Calculated properties

NiSi (space group Pnma), free-standing 1.11 nm thick (001) film, 16 atomic layers, both faces Si-terminated and cut 0.59 Å above the next Ni layer, with 5.9 O atoms/nm² adsorbed in an ordered layer on the top face, 300 K, current along [100] | PBEsol on rescaled r2SCAN geometries (remark: not checked against measurements) | ballistic conductance per width (Fermi level shifted by -0.2 eV) 6.33 G₀/nm | ballistic conductance per width (Fermi level shifted by -0.1 eV) 7.06 G₀/nm | ballistic conductance per width (Fermi level shifted by +0.1 eV) 6.77 G₀/nm | ballistic conductance per width (Fermi level shifted by +0.2 eV) 7.30 G₀/nm
cubic cobalt metal (space group Fm3̄m), unsupported (100) film with a thickness of 2.94 nm, made, 17 atomic layers thick, [001] transport direction, T = 300 K | RPBE on rescaled PBEsol geometries (remark: not checked against measurements; a lower magnetic state may have been missed) | ballistic conductance per width 56.0 G₀/nm | ballistic conductance per cross-sectional area 1.44 ×10¹⁵ S/m² | ratio to the bulk's ballistic conductance per area 0.875 | ratio to the bulk's conductivity (at the same constant relaxation time) 0.865 | share of the ballistic conductance in the majority spin channel 33 %
tetragonal tungsten silicide (space group I4/mmm), unsupported (110) film with a thickness of 1.14 nm, made, 5 atomic planes, ordered array of 5.6 N adatoms per nm² on the upper surface, at 300 K, current flow in the [11̄1̄] direction | PBEsol on rescaled r2SCAN geometries (remark: not checked against measurements) | ballistic conductance per width 6.58 G₀/nm | ballistic conductance per cross-sectional area 0.449 ×10¹⁵ S/m² | ratio to the bulk's ballistic conductance per area 2.68 | ratio to the bulk's conductivity (at the same constant relaxation time) 1.13 | ratio to the clean film's ballistic conductance (along the same crystal direction) 0.999
hexagonal tantalum(III) nitride (space group P6̄m2), unsupported (0001) film with a thickness of 1.3 nm, made, 9 atomic layers, Ta-terminated on both sides, ordered Cl adlayer of 6.7 atoms/nm² on the top surface, T = 300 K, transport along [112̄0] | r2SCAN (remark: not checked against measurements; a slightly lower magnetic state may exist; the adsorbed atoms are so close that they probably repel and overlap) | ballistic conductance per width (Fermi level shifted by -0.2 eV) 7.19 G₀/nm | ballistic conductance per width (Fermi level shifted by -0.1 eV) 6.08 G₀/nm | ballistic conductance per width (Fermi level shifted by +0.1 eV) 3.77 G₀/nm | ballistic conductance per width (Fermi level shifted by +0.2 eV) 3.25 G₀/nm
cubic elemental rhodium (space group Fm3̄m), unsupported (110) film with a thickness of 1.21 nm, made, 9 atomic planes, ordered array of 9.8 N adatoms per nm² on the upper surface, at 300 K, current flow in the [001] direction | r2SCAN (remark: not checked against measurements; magnetic here, unlike the bulk, perhaps spuriously; functionals differ widely on its moments) | ballistic conductance per width 16.6 G₀/nm | ballistic conductance per cross-sectional area 1.06 ×10¹⁵ S/m² | ratio to the bulk's ballistic conductance per area 0.446 | ratio to the bulk's conductivity (at the same constant relaxation time) 0.197 | share of the ballistic conductance in the majority spin channel 52 % | ratio to the clean film's ballistic conductance (along the same crystal direction) 0.729
tetragonal moly disilicide (space group I4/mmm), unsupported (110) film with a thickness of 2.27 nm, made, 10 atomic layers thick, [11̄1̄] transport direction, T = 300 K | RPBE on rescaled r2SCAN geometries (remark: not checked against measurements) | ballistic conductance per width (Fermi level shifted by -0.2 eV) 5.91 G₀/nm | ballistic conductance per width (Fermi level shifted by -0.1 eV) 5.61 G₀/nm | ballistic conductance per width (Fermi level shifted by +0.1 eV) 8.28 G₀/nm | ballistic conductance per width (Fermi level shifted by +0.2 eV) 7.72 G₀/nm
tetragonal Al₃Hf (space group I4/mmm), unsupported (112) film with a thickness of 1.17 nm, made, TiAl3-type structure, 5 atomic layers, 300 K, conduction along [111̄] | PBEsol + non-self-consistent spin-orbit coupling on rescaled r2SCAN geometries (remark: not checked against measurements) | ballistic conductance per width 6.01 G₀/nm | ballistic conductance per cross-sectional area 0.397 ×10¹⁵ S/m² | ratio to the bulk's ballistic conductance per area 0.828 | ratio to the bulk's conductivity (at the same constant relaxation time) 0.502
trigonal tantalum heminitride (space group P3̄m1), unsupported (0001) film with a thickness of 2.94 nm, made, 18 atomic layers thick, terminated on each side by Ta 1.26 Å above the next N plane before relaxation, current in the [11̄00] direction at 300 K | r2SCAN (remark: not checked against measurements) | ballistic conductance per width 20.6 G₀/nm | ballistic conductance per cross-sectional area 0.545 ×10¹⁵ S/m² | ratio to the bulk's ballistic conductance per area 0.771 | ratio to the bulk's conductivity (at the same constant relaxation time) 0.573
tetragonal tantalum monophosphide (space group I4₁md), unsupported (001) film with a thickness of 1.14 nm, made, asymmetric slab of 8 atomic layers, ordered H adlayer (9 atoms/nm²) on the Ta-terminated top surface, 300 K, transport along the higher-conductivity in-plane <100> direction | PBEsol + non-self-consistent spin-orbit coupling on rescaled r2SCAN geometries (remark: not checked against measurements) | ballistic conductance per width (Fermi level shifted by -0.2 eV) 7.69 G₀/nm | ballistic conductance per width (Fermi level shifted by -0.1 eV) 8.07 G₀/nm | ballistic conductance per width (Fermi level shifted by +0.1 eV) 5.27 G₀/nm | ballistic conductance per width (Fermi level shifted by +0.2 eV) 4.56 G₀/nm
cubic metallic silver (space group Fm3̄m), unsupported (111) film with a thickness of 0.71 nm, made, 3 atomic planes, ordered array of 6.9 Cl adatoms per nm² on the upper surface, at 300 K, current flow in the [101̄] direction | RPBE on rescaled r2SCAN geometries (remark: not checked against measurements; the adsorbed atoms are so close that they probably repel and overlap) | ballistic conductance per width 5.79 G₀/nm | ballistic conductance per cross-sectional area 0.616 ×10¹⁵ S/m² | ratio to the bulk's ballistic conductance per area 0.711 | ratio to the bulk's conductivity (at the same constant relaxation time) 0.465 | ratio to the clean film's ballistic conductance (along the same crystal direction) 0.679
Pt2Si (space group I4/mmm), free-standing 1.32 nm thick (101) film, 12 atomic layers, both faces Pt-terminated and cut 0.82 Å above the next Si layer, 300 K, current along [010] | PBEsol on rescaled r2SCAN geometries (remark: not checked against measurements) | ballistic conductance per width (Fermi level shifted by -0.2 eV) 6.62 G₀/nm | ballistic conductance per width (Fermi level shifted by -0.1 eV) 6.31 G₀/nm | ballistic conductance per width (Fermi level shifted by +0.1 eV) 8.16 G₀/nm | ballistic conductance per width (Fermi level shifted by +0.2 eV) 8.36 G₀/nm
cubic OsAl (space group Pm3̄m), unsupported (111) film with a thickness of 1.12 nm, made, 13 atomic planes, both outermost planes Al, [101̄] transport at 300 K | PBEsol + non-self-consistent spin-orbit coupling on rescaled r2SCAN geometries (remark: not checked against measurements) | ballistic conductance per width 9.91 G₀/nm | ballistic conductance per cross-sectional area 0.683 ×10¹⁵ S/m² | ratio to the bulk's ballistic conductance per area 0.547 | ratio to the bulk's conductivity (at the same constant relaxation time) 0.278